First-principles data

formula, space group, system, functional, result
Ga2PAs, #8, +1.5% uniaxial strain along [100], CHGNet 0.3.0+D3(BJ) (machine-learned potential), "energy relative to the unstrained cell 0.507 meV/atom; uniaxial stress, positive in tension 0.537 GPa"
FeCo2Pt, #8, -1.5% uniaxial strain along [001], PBE, net magnetic moment 1.61 μB per atom
Y2Mn2O3S3, #115, -, PBEsol, volume 15.6 Å³ per atom
rhombohedral Sb, -, +0.75% uniaxial strain along [0001], PET-OMat-S (machine-learned potential), lowest optical phonon at the zone centre (negative if imaginary) 117.4 cm⁻¹
Ru2Cu, #140, -, MACE-MPA-0 (machine-learned potential), volume 13.3 Å³ per atom
LiInO2, #166, "+1.5% uniaxial strain along [0001], other dimensions held", PBEsol, lowest optical phonon at the zone centre (negative if imaginary) 92.36 cm⁻¹
FeZnAsCl, #8, "+2.4% biaxial strain in the (001) plane, other dimensions held", PBE+D3(BJ), net magnetic moment 0.00 μB per atom
NbWMo2Se8, #156, at 2 GPa, PBEsol, theoretical band gap 0.00 eV